DFT results

| Compound | Symmetry | Functional | Result |
|---|---|---|---|
| K3Ca2PuO6 | C2/m | r2SCAN+U | magnetisation 0.18 T |
| K2MnBr6 | P2_1/c | r2SCAN+U+rVV10 | magnetisation 0.13 T |
| MnFe2Sn3 | Cmmm | r2SCAN | magnetisation 0.78 T; spin polarisation at Fermi level -14 % |
| Fe2IrGa | F-43m | r2SCAN | magnetisation 1.30 T; spin polarisation at Fermi level -45 % |
| EuBr3·6H2O | P2/c | r2SCAN+rVV10 | magnetisation 0.26 T |
| Rb2CoCrS4 | Fddd | r2SCAN+rVV10 | magnetisation 0.057 T |
| LaTiTe3 | C2/m | r2SCAN+rVV10 | magnetisation 0.077 T; spin polarisation at Fermi level 77 % |
| KV2(P2O7)2 | P-1 | r2SCAN+U | magnetisation 0.12 T; spin polarisation at Fermi level 100 % |
| MnRh5S8 | F-43m | r2SCAN | magnetisation 0.095 T |
| FeCo3Ge | Cmcm | r2SCAN | magnetisation 1.54 T; spin polarisation at Fermi level -37 % |
| Ni2HfSi | P6_3/mmc | r2SCAN | magnetisation 0.034 T; spin polarisation at Fermi level 15 % |
| La2YPt | Pnma | r2SCAN | magnetisation 0.037 T; spin polarisation at Fermi level 9 % |